Simulation summary

Formula & Case & Functional & Remark & Quadrupole coupling C_Q of ¹⁷O [MHz] & Field-gradient asymmetry η \\
\hline
InGaZnO$_4$ (amorphous, low density, 4.75 g/cm³) & O atom (bonded to 2 Ga and 1 Zn; 3.26 Å from the defect) at interstitial H (charge +1; as a hydroxyl; nearest metals Zn at 2.5 Å, In at 2.6 Å, Ga at 2.6 Å, Zn at 2.6 Å and Zn at 2.8 Å) & r²SCAN & such values missed their lab check; a learned potential made the glass; includes a lasting rearrangement of the glass & 5.23 & 0.71 \\